First-principles data

## reaction MoO2(acac)2(g) + 1/4 O2(g) → Mo(s) + 7/2 CH3CHO(g) + 3 CO(g), acac: acetylacetonate
CCSD(T) with measured sublimation enthalpies results
reaction enthalpy at 298 K: 3.00 eV

## reaction Ru(acac)3(g) + 9/2 H2(g) → Ru(s) + 3 CH3CCH(g) + 3 C2H2(g) + 6 H2O(g), acac: acetylacetonate
ωB97M-V with measured sublimation enthalpies results
remark: this method missed its lab check
reaction enthalpy at 298 K: 9.16 eV

## the reaction RhCl(PF3)2(g) + 1/2 H2O(g) → Rh(s) + 2 PF3(g) + 1/4 O2(g) + HCl(g)
ωB97M-V with measured sublimation enthalpies results
remark: this method missed its lab check
reaction enthalpy at 298 K: 0.59 eV

## reaction Ir(C2H4)2(acac)(g) + 23/2 N2O(g) → Ir(s) + 2 C2H4(g) + 5 CO2(g) + 23/2 N2(g) + 7/2 H2O(g), acac: acetylacetonate
CCSD(T) with measured sublimation enthalpies results
reaction enthalpy at 298 K: -35.70 eV